Calculated properties

clean Ru(0001) surface, bis(ethylcyclopentadienyl)ruthenium adsorbed on a full inhibitor layer of chlorotrimethylsilane (bound by SiMe3Cl → SiC3H8Cl* + ½ H2; 1.9 per nm²), less one molecule per cell,, cell footprint 1.57 nm² / r2SCAN+rVV10 (remark: the inhibitors move aside, over an unknown barrier; the reference layer relaxed to a lower form) / shortest distance from the molecule's C to the surface's Ru 2.17 Å / closest Ru···Ru contact between the adsorbed molecule and the surface 2.51 Å / height of the precursor Ru atom above the topmost heavy atom of the undisturbed layer -1.2 Å / total Bader charge of the adsorbed molecule -0.48 e
HfO2 in the polar orthorhombic Pca2_1 phase, single-domain (001) epitaxial film at +3% in-plane biaxial strain, 1 ∥ long axis, 3 ∥ polarization defined relative to the fluorite phase / r²SCAN (remark: not checked against measurements) / elastic stiffness coefficient c11 (Voigt notation) 74 GPa / elastic stiffness coefficient c22 (Voigt notation) 352 GPa / elastic stiffness coefficient c33 (Voigt notation) 341 GPa / elastic stiffness coefficient c23 (Voigt notation) 91 GPa / elastic stiffness coefficient c13 (Voigt notation) 6 GPa / elastic stiffness coefficient c12 (Voigt notation) -3 GPa
α-quartz SiO2 (space group P3221), Gd on Si's site / r2SCAN with HSE06 band edges (remark: a charge may not be stable; the carriers may be the host's own; this method missed its lab check) / highest stable charge state 3 e
Bi adatom on free-standing 1L 1H-MoSe2 with one V_Mo point defect / rev-vdW-DF2 on r2SCAN+rVV10 geometries (remark: not checked against measurements; assumes that the spin changes freely; leaving the opening costs more) / trans-sheet penetration energy barrier measured from the deepest adsorption or binding site 2.26 eV
mono-H-terminated Si(100)-(2×1) (one H bonded to each dimer atom), etch step (*Si)2(*SiH)SiH + H2O(g) + H2O(g) → (*Si)(*SiH)SiH(OH) + *SiH + H2O(g) (H2O breaking the Si-Si back bond, with a second H2O as the proton's relay), simulation cell with a 1.18 nm² cross-section parallel to the surface / transition-state theory on HSE06-D3(BJ)//r2SCAN+rVV10 (remark: r2SCAN+rVV10 missed its lab check on barriers) / log10(k/s⁻¹) from the adsorbed state at 25 °C -15.8 / log10(k/s⁻¹) from the adsorbed state at 250 °C -4.7 / log10(k/s⁻¹) from the adsorbed state at 600 °C 1.1
polar o-HfO2 co-doped on the cation sublattice with Sc (6.25%) and W (3.12%), cell and ions relaxed to zero stress, single Hf29Sc2WO64 SQS cell / HSE06 (remark: not checked against measurements) / isotropic aggregate bulk modulus, (K_V + K_R)/2 206 GPa / shear modulus (Voigt–Reuss–Hill average) 114 GPa
short-circuited VN(111)/wz-AlN(0001)/VN(111) heterostructure with each electrode terminated by its N plane, 8 cation planes thick, rock-salt VN strained to fit the film, abrupt single-domain model, at the interface that the polarization points toward / r2SCAN+rVV10 (remark: not checked against measurements; the electrode is strained by up to 5.6%; an electrode reconstructed) / areal density of Al(film)–N(electrode) contacts 12.0 per nm² / shortest contact distance between film Al and electrode N atoms 1.90 Å / mean contact distance between the film's aluminum and the electrode's nitrogen atoms 1.98 Å / areal density of Al(film)–V(electrode) contacts 10.3 per nm² / shortest contact distance between film Al and electrode V atoms 2.92 Å / average Al–V contact length (Al in the film, V in the electrode) 3.06 Å
Pca2_1 Hf0.5Zr0.5O2:(La,Si) with 12.5% La and 6.25% Si on the cation sublattice and 3.12% charge-compensating V_O on the O sublattice, fully relaxed, one Hf13Zr13La4Si2O62 SQS, uniform switching through the tetragonal P4_2/nmc structure / HSE06 on r2SCAN+rVV10 geometries (remark: not checked against measurements; the tetragonal structure is distorted; the reversed state isn't stable) / energy barrier to the tetragonal phase 14.2 meV per formula unit
amorphous oxide of In and Zn in the atomic ratio 1:5, O atom (neighbours Zn at 1.94 Å (which has 4 O), Zn at 2.00 Å (4 O), Zn at 2.09 Å (5 O), In at 2.17 Å (5 O)), defect-free quenched configuration #2 / r²SCAN (remark: not checked against measurements; a learned potential made the glass) / initial-state oxygen 1s core-electron binding energy minus its mean value in the film without defects 0.20 eV
regular Al-O bonding site near the all-amorphous interface of Al2O3 on SiO2, 0.6 Å into the amorphous Al2O3 from interface 1, total charge 0, reaction: Al-O + H2 → Al-H + H-O / RPBE + transition-state theory with a kT/h prefactor (remark: one path at one site in one model; not checked against measurements) / order of magnitude, log10(k/s⁻¹), of the forward rate with zero-point vibrational energy correction at 125 °C -11.9 / order of magnitude, log10(k/s⁻¹), of the forward rate with zero-point vibrational energy correction at 400 °C -1.5 / log10(k_rev/s⁻¹) with zero-point energy correction at 125 °C 3.8 / log10(k_rev/s⁻¹) with zero-point energy correction at 400 °C 7.8
beta-trisilicon tetranitride, Mg atom occupying a Si lattice site (MgSi) / DD-RSH-CAM (remark: a further charge may be stable) / highest stable charge state 0.00 e / lowest stable charge state -2 e
isolated S adatom on an unsupported 1T-ZrS2 monolayer / HSE06 (remark: such sites, shapes and spins missed their lab check) / spin magnetic moment per supercell, charge state +2 0.0 μ_B / spin magnetic moment per supercell, charge state +1 1 μ_B / spin magnetic moment per supercell, charge state 0 0.0 μ_B / spin magnetic moment per supercell, charge state -1 1 μ_B / spin magnetic moment per supercell, charge state -2 0.0 μ_B
otherwise H-terminated 4H-SiC(000-1) with bilayer steps, reaction SiH3Cl(g) → SiH3* + Cl* (dissociative adsorption) at two neighbouring atoms of a step's edge (bare Si and bare Si), cell cross-section 2.62 nm² parallel to the surface / ωB97M-V//r2SCAN+rVV10 (remark: not checked against measurements; a structure isn't fully relaxed; its electronic state is in doubt) / reaction energy from separated reactants to product -3.61 eV
Al (space group Fm-3m), He migration by the interstitial mechanism, path: the lowest for long-range travel / RPBE (remark: a rival form or path lies close; the same calculation in PBEsol missed its lab check) / migration volume (positive if pressure raises the barrier) 2.2 Å³ / biaxial strain sensitivity of the activation energy for migration, (111) plane, tension positive, signed minimum over orientations -67 meV/% / strain derivative of the migration barrier for biaxial strain in the (111) plane (tensile positive), maximum over orientations 7 meV/% / change in migration barrier per unit tensile strain, uniaxial stress along [100] -3 meV/%
oxygen-deficient Mg-doped rutile TiO2 (1 Ti-site Mg and 1 O vacancy in 8 f.u.), most energetically favorable configuration examined, (001) film with -2% biaxial misfit strain, symmetry Cm, ideal rutile parent-cell axes a ≤ b, constant-strain monodomain response at 0 K / GGA-PBEsol (remark: the same calculation in r2SCAN+rVV10 missed its lab check; the cell is polar, so this may be a frozen ferroelectric's response; undoped rutile TiO2 comes out much too soft) / min. principal dielectric constant (static) 66.7 / middle eigenvalue of ε_static 108 / max. principal static k-value 109
adsorbed PH3 on Al-terminated θ-CuAl2(001) / rev-vdW-DF2 / d_min(P–Al), adsorbate P to surface Al 2.54 Å / largest P-H bond length inside the adsorbate 1.43 Å
clean W(110) surface, reaction MoCp2H2 → MoH(C5H5)2* + H* (MoCp2H2 = bis(cyclopentadienyl)dihydridomolybdenum) at a full inhibitor layer of bis(dimethylamino)dimethylsilane (bound by SiMe2(NMe2)2 → SiC4H12N* + C2H6N*; 1.3 per nm²), less one molecule per cell,, cell footprint 1.48 nm² / r2SCAN+rVV10 (remark: not checked against measurements) / ΔE_TS (vs. separated reactants) -4.24 eV / barrier height measured from the adsorbed state 0.43 eV / ΔE‡ shift of the TS level by the inhibitor (inhibited − uninhibited, best site on each) 0.82 eV / E(adsorbed products) − E(separated reactants) -4.60 eV
gas-phase reaction HfCl2 → HfCl + Cl / CCSD(T)//PBE0-D3(BJ) (remark: not checked against measurements; spin-orbit coupling is treated only roughly) / bond strength as the dissociation enthalpy at T = 298 K 516.9 kJ/mol
gas-phase reaction Mn(MeCp)(CO)3 + H2O → Mn(OH)(CO)3 + MeCpH / r2SCAN-D4//PBE0-D3(BJ) (remark: not checked against measurements) / ΔH(298 K) of reaction 196.0 kJ/mol
a-InGaZnO4 at a low density of 5.24 g/cm³, O atom (neighbours Zn at 1.86 Å (which has 4 O), Zn at 1.95 Å (4 O), In at 2.05 Å (5 O); 2.39 Å from the defect) at interstitial H (charge 0; as H on metal; nearest metals Zn at 1.8 Å, Ga at 3.1 Å, Zn at 3.2 Å, In at 3.2 Å and In at 3.3 Å) / HSE06 on r2SCAN geometries (remark: a learned potential made the glass; this form is never the stable one in HSE06) / ¹⁷O a_iso -51.0 MHz / ¹⁷O hyperfine tensor eigenvalue closest to zero -26.0 MHz / intermediate-magnitude principal component of the oxygen-17 hyperfine interaction -27.0 MHz / largest-magnitude ¹⁷O A-tensor principal component -102 MHz
amorphous oxide of In and Zn in the atomic ratio 1:1, O atom (bonded to 2 In and 2 Zn; 3.35 Å from the defect) at interstitial H (charge -1; as a hydroxyl; nearest metals In at 2.6 Å, Zn at 2.6 Å, In at 2.6 Å, Zn at 2.7 Å and In at 2.9 Å) / r²SCAN (remark: such values missed their lab check; a learned potential made the glass; it may ionize in a larger cell; metals trap two of the electrons, and in HSE06 such forms are almost never as stable as charge +1; the sign means little, as η is near 1) / nuclear quadrupole coupling constant C_Q of ¹⁷O -1.24 MHz / asymmetry parameter η of the electric field gradient tensor 0.93
wurtzite AlN alloyed with Zn and Si at 8.33% and 8.33% of the cation sites, respectively, (0001) layer biaxially strained by +1%, one Al40Zn4Si4N48 quasirandom cell, no configurational averaging / r2SCAN+rVV10 / effective coordination number of N 3.8 / average bond length of N 1.887 Å
wurtzite Al0.75Sc0.25N doped with Zn on 18.8% of cation sites and charge-compensated by vacancies on 6.25% of the N sites, σ = 0, Al27Sc12Zn9N45 SQS (one configuration), lowest path found for P reversal of 48 f.u., no constraint on the path / r2SCAN+rVV10 / V_TS per cation 23.43 Å³ / axial ratio c/a of the saddle-point configuration 1.517 / calculated energy band gap (at the transition state) 1.3 eV
gaseous RhOF⁺, cation of: fluorooxorhodium / ωB97M-V//ωB97X-D3(BJ) / ground-state multiplicity 2
Al(111)/wz-AlN(0001)/Al(111) heterostructure under short-circuit conditions, 6 cation layers, fcc aluminum pseudomorphic to the film, single ferroelectric domain, abrupt junctions / LDA on r2SCAN+rVV10 geometries (remark: the same calculation in r2SCAN+rVV10 missed its lab check; the film is so thin that its interfaces distort its middle; an electrode reconstructed; includes any change in the interface's bonding) / electron barrier with polarization pointing away from the electrode minus that with it pointing toward the electrode -0.07 eV
Cl-terminated Si(001)-(2×1), reaction H(g) + Cl* → HCl(g) (abstraction by a radical) at a surface Ge atom next to Ge, cell cross-section 2.36 nm² parallel to the surface / HSE06-D3(BJ)//r2SCAN+rVV10 with a CCSD(T) cluster correction (remark: not checked against measurements) / pre-reaction adsorption energy, negative when bound -0.02 eV / energy change on going from the separated reactants to the separated products -0.91 eV / energy of reaction from isolated reactants to adsorbed products, before any product desorbs -1.17 eV / E_des of the gaseous product 0.26 eV
gas-phase reaction AlMe2(CH2SiMe3) → AlMe2 + CH2SiMe3 / a collision-limit estimate on ωB97M(2)//PBE0-D3(BJ) (remark: not checked against measurements) / log10 of the upper limit to the high-pressure-limit rate constant (s⁻¹) at 200 °C -19.8 / log10 of the upper limit to the high-pressure-limit rate constant (s⁻¹) at 300 °C -12.9 / log10 of the upper limit to the high-pressure-limit rate constant (s⁻¹) at 400 °C -8.0
gaseous GaMe3(PH3)⁺, doublet, cation of: trimethyl(phosphine)gallium / ωB97X-D3(BJ) / net atomic charge of gallium in the Hirshfeld scheme 0.48 e / least positive Hirshfeld charge on one methyl ligand -0.06 e / most positive net charge on a single CH3 ligand from Hirshfeld population analysis 0.23 e / Hirshfeld (stockholder) charge on the phosphane ligand 0.41 e / Hirshfeld spin population on the Ga atom 0.13 / minimum stockholder (Hirshfeld) spin population summed over the atoms of one methyl ligand 0.05
polar orthorhombic (Pca21) HfO2 with Sc on 6.25% of the cation sites and compensating vacancies on 1.56% of the O sites, (001) film at +2% biaxial strain, one quasi-random Hf30Sc2O63 cell / LDA (remark: not checked against measurements) / lattice constant a 5.278 Å / unit-cell dimension along the b axis 5.076 Å / cell parameter c 4.945 Å
hafnium zirconate (space group P21), Na atom occupying a Hf lattice site (NaHf), ordered compound, μ_i set to the pure elements / HSE06 (remark: a hybrid suits this metal reservoir poorly; not checked against measurements) / formation energy with the Fermi level at midgap 7.21 eV / q minimizing the formation energy E_f(q) at E_F = E_g/2 above the VBM -3 e / formation energy in the 0 charge state with the Fermi level at the valence band maximum 11.66 eV / formation energy in the -1 charge state with the Fermi level at the valence band maximum 12.75 eV / formation energy in the -3 charge state with the Fermi level at the valence band maximum 15.82 eV
wet-etch step in which aqueous HF and H3O⁺ together break the Si-O bond of SiH3-OSiH3 (a cluster representing HSQ), associative mechanism, 3 additional explicit waters, preformed etchant complex at 1 mol/L / LC-ωPBE-D3(BJ)/SMD//B3LYP-D4 (remark: this method missed its lab check) / overall free-energy barrier ΔG‡ (25 °C, largest climb from the reactants or any earlier minimum) 55.8 kJ/mol / log10(k_Eyring/s⁻¹) per bond at 25 °C with 1 mol/L pre-associated etchant 3.0
amorphous In-Zn oxide (In:Zn = 1:2), In atom (neighbours O at 2.10, 2.11, 2.11, 2.12 and 2.20 Å; nearest metal Zn at 3.00 Å; 5.31 Å from the defect) at an O vacancy holding one H (charge 0; as H on metal; the missing O was bonded to 3 Zn; nearest metals Zn at 1.6 Å, Zn at 1.7 Å, Zn at 2.8 Å, Zn at 3.1 Å and In at 3.2 Å) / LAK on r2SCAN geometries (remark: a learned potential made the glass; this form is never the stable one in HSE06) / integrated s spin density within the atom's PAW sphere 0.001 electrons / p contribution to the atom's net spin in its projector augmented-wave (PAW) sphere 0.000 electrons / d-orbital spin population in the atom's PAW sphere 0.000 electrons